Simulation summary

DFT-HSE06 gives Tc<sub>Mg</sub> in MgO (charge 0, spin 1/2, about D4h symmetry, nucleus: Mg with 6 O at 2.09 to 2.12 Å, 2.99 Å from the atom with the most spin, mean of 4 alike) (remark: the isotropic part lacks core polarization) a magnesium-25 hyperfine interaction along the principal axis of weakest coupling of -0.04 MHz, an intermediate-magnitude principal value of the ²⁵Mg hyperfine tensor of -0.05 MHz and a largest-magnitude principal value of the ²⁵Mg hyperfine tensor of -0.51 MHz.